Computed values

DFT-r2SCAN run on ErIrGe (space group Pnma) finished: rise of the highest Raman-active line for 1% of linear compression = 11.5 cm⁻¹